First-principles data

compound, space group, system, functional, remark, result
HfZrPtSe6, "P3m1, #156", +2.25% shear deformation between [11-20] and [1-100], r2SCAN+D3(BJ), -, strain energy Es 1.981 meV per atom; shear stress component 1.171 GPa
CaFePtSi2, "I-4m2, #119", -, MS1, -, V/N 16.0 A^3/atom
BaPdGe3, "I4mm, #107", P = 1 GPa, r2SCAN, -, relative volume change -1.297 %
Ti3Rh, "Fm-3m, #225", -, r2SCAN-L, not the ground state, spin polarization around the Fermi energy -44.45 %; largest on-site spin moment 1.289 μ_B
In2B2P3As, R3m, -, r2SCAN, -, mass per unit volume 4.628 g/cm³; mean nearest-neighbour distance 2.184 Å; a 3.704 Å; c-axis lattice parameter 37.98 Å; average B-site bond length (4 nearest neighbors) 2.152 Å
Hf2AlN, "C2/m, #12", -, HSE06, -, computed bandgap 0.00 eV
VRh, "Pm-3m, #221", -, HSE06, doubtful: the cell is unstable against strain in DFT, K0 184 GPa
BeZn2STe2, "P63mc, #186", -, r2SCAN, without LO-TO splitting, highest optical phonon frequency at Γ 579 cm^-1
SrCa3Ag6Ga2, R3m, -, r2SCAN, -, V/N 21.9 A^3/atom
BaSr2CaSe4, "P2/m, #10", -, AM05, -, formation energy -1.99 eV/atom
HfLi, "P4/nmm, #129", -, r2SCAN, -, V/N 21.2 A^3/atom
Au5Cu3, "P4/mmm, #123", -, PBEsol, -, K0 171 GPa
PtNiSi2, "Pmc21, #26", -, rev-vdW-DF2, -, V/N 13.7 A^3/atom
Ga4NP2Sb, "P3m1, #156", -, PET-OMat-S (machine-learned potential), without LO-TO splitting, highest optical phonon frequency at Γ 545 cm^-1
CdSbO2F, "P21/m, #11", -, HSE06+D3(BJ), -, computed bandgap 3.15 eV
Ag4ZrTe3S, "Cm, #8", using the Ag4TiTe3S cell parameters, HSE06, -, computed lowest direct bandgap 2.527 eV
MgSc2C, "R-3m, #166", -, r2SCAN, -, DOS within ~0.2 eV of EF 0.658 states/eV per atom; average band velocity magnitude at EF 2.745 10⁵ m/s; free-carrier plasma energy averaged over all directions 3.113 eV; in-plane Drude plasma frequency 3.761 eV; ωp ∥ c 0.882 eV; ρ × λ (directional average) 19.33 10⁻¹⁶ Ω m²
BaIr, "R-3m, #166", -, PET-OMat-S (machine-learned potential), -, lowest optical phonon frequency at Γ (imaginary shown as negative) 59.16 cm^-1
LiCd2InTe2Se2, "Fmm2, #42", -, PBEsol, doubtful, direction-averaged optical dielectric constant 7.576; static refractive index n(0) averaged over directions 2.752
CsCaSb, "P4/nmm, #129", -, optB88-vdW, -, formation energy -1.03 eV/atom
Zn2SeTe, "Pmn21, #31", -, PET-OMAD-S (machine-learned potential), without LO-TO splitting, highest optical phonon frequency at Γ 214 cm^-1
SrBe2N2, "I4/mcm, #140", -, LAK, -, computed bandgap 2.50 eV
Mg3Hf2Ru, "P4/mmm, #123", -, LDA, -, DOS within ~0.2 eV of EF 0.853 states/eV per atom
NaNbSe3, "R-3, #148", -, SevenNet-0+D3(BJ) (machine-learned potential), -, V/N 25.2 A^3/atom